Q: What does r2SCAN give for RbCdB$_{3}$O$_{6}$ (C2/c)?
A: The shear modulus is 13.7 GPa, the Young's modulus is 37.2 GPa, the Poisson ratio is 0.36, the density is 3.61 g/cm³, the hydrostatic bulk modulus is 40.8 GPa and the universal anisotropy index is 3.9.

Q: What does r2SCAN give for Sr$_{2}$Zn(SeO$_{3}$)$_{3}$ (P$\bar{1}$)?
A: The shear modulus is 22.5 GPa, the Young's modulus is 58.2 GPa, the Poisson ratio is 0.29, the density is 4.55 g/cm³, the hydrostatic bulk modulus is 46.2 GPa and the universal anisotropy index is 0.48.

Q: What does r2SCAN give for LaPt$_{2}$Cu$_{3}$ (Cmmm)?
A: The shear modulus is 62.8 GPa, the Young's modulus is 165 GPa, the Poisson ratio is 0.32, the density is 12.1 g/cm³, the hydrostatic bulk modulus is 150 GPa and the universal anisotropy index is 0.15.

Task: estimate the r2SCAN result for Ti$_{3}$Ge$_{2}$ (P4/mbm).
Answer: shear modulus 91.3 GPa, Young's modulus 224 GPa, Poisson ratio 0.23, density 6.00 g/cm³, hydrostatic bulk modulus 137 GPa and universal anisotropy index 0.24

Task: estimate the r2SCAN result for Ta3WMo (C2/m).
Answer: shear modulus 78.7 GPa, Young's modulus 212 GPa, Poisson ratio 0.35, density 16.1 g/cm³, hydrostatic bulk modulus 236 GPa and universal anisotropy index 0.49

Task: estimate the r2SCAN result for Nb$_{2}$RhPt (P4/mmm).
Answer: shear modulus 102 GPa, Young's modulus 270 GPa, Poisson ratio 0.32, density 12.7 g/cm³, hydrostatic bulk modulus 243 GPa and universal anisotropy index 1.6

Task: estimate the r2SCAN+rVV10 result for K$_{6}$CaI$_{8}$ (Fm$\bar{3}$m).
Answer: shear modulus 6.5 GPa, Young's modulus 16.6 GPa, Poisson ratio 0.27, density 3.18 g/cm³, hydrostatic bulk modulus 12.0 GPa and universal anisotropy index 1.7

Q: What does r2SCAN give for tetragonal TmFe2Ge2 (I4/mmm)?
A: The shear modulus is 56.5 GPa, the Young's modulus is 146 GPa, the Poisson ratio is 0.29, the density is 8.68 g/cm³, the hydrostatic bulk modulus is 117 GPa and the universal anisotropy index is 0.43.

Task: estimate the r2SCAN result for Mg$_{4}$Pd$_{5}$Sn$_{4}$ (R3m).
Answer: shear modulus 34.6 GPa, Young's modulus 92.5 GPa, Poisson ratio 0.34, density 7.21 g/cm³, hydrostatic bulk modulus 94.6 GPa and universal anisotropy index 0.14

Task: estimate the r2SCAN result for Cu$_{2}$GeSeS$_{2}$ (Imm2).
Answer: shear modulus 34.0 GPa, Young's modulus 88.7 GPa, Poisson ratio 0.31, density 4.91 g/cm³, hydrostatic bulk modulus 76.5 GPa and universal anisotropy index 0.77

Task: estimate the r2SCAN result for Cu$_{5}$Al (C2/m).
Answer: shear modulus 52.8 GPa, Young's modulus 142 GPa, Poisson ratio 0.35, density 8.04 g/cm³, hydrostatic bulk modulus 155 GPa and universal anisotropy index 3.3

Task: estimate the r2SCAN result for L12 HfPt3 (Pm-3m).
Answer: shear modulus 119 GPa, Young's modulus 309 GPa, Poisson ratio 0.29, density 19.7 g/cm³, hydrostatic bulk modulus 252 GPa and universal anisotropy index 0.17